Calculated properties

Q: What does LDA give for zirconium germanate in #14?
A: The hole effective mass (harmonic mean over directions) is 1.896 mₑ.

Task: estimate the RPBE result for zirconium tantalum carbide (Zr<sub>2</sub>Ta<sub>3</sub>C<sub>5</sub>) in #166 (-3.6% biaxial strain parallel to (0001)).
Answer: calculated electronic band gap 0.00 eV